Calculated properties

DFT-PBE predicts that a two-dimensional crystal of MnPTe₃ (remark: doubtful) has a density of states within about 0.4 eV of the Fermi energy of 0.487 states/eV per atom.